[HISS] oxygen occupying an arsenic lattice site near the interface of Al2O3 on As-terminated In0.5Ga0.5As(001), interface 1 (Al2O3 on the upper As-terminated (001) face of In0.5Ga0.5As), 4.4 Å into In0.5Ga0.5As, bonded to 2 Ga + 2 In (remark: one site in one model; a metastable level in HSE06; the same calculation in HSE06 missed its lab check): (+1/0) charge transition level above the VBM of In0.5Ga0.5As = 0.79 eV